First-principles data

Q: What does PBEsol on HSE06 geometries give for a nearest-neighbor Sr(Hf)–S(O) pair in monoclinic HfO2 (charge -1, spin 1/2, on the O site with 3 Hf at a mean 2.08 Å, about C1 symmetry, nucleus: Sr with 6 O at 2.27 to 2.47 Å and 1 S at 2.92 Å, part of the defect, 2.92 Å from the atom with the most spin) (remark: this charge is never the stable one)?
A: The ⁸⁷Sr quadrupole coupling e²Qq/h is 63.7 MHz and the Voronoi spin population of the atom is 0.019 electrons.

Q: What does r2SCAN on HSE06 geometries give for the Au(Ti) defect in tetragonal O3SrTi in I4/mcm, No. 140 (charge 0, spin 1/2, about C1 symmetry, nucleus: Sr with 12 O at 2.62 to 2.97 Å, 3.38 Å from the atom with the most spin) (remark: this charge is never the stable one; some of the distortion may be the host's own)?
A: The ⁸⁷Sr quadrupole coupling e²Qq/h is 9.56 MHz and the Voronoi spin population of the atom is -0.001 electrons.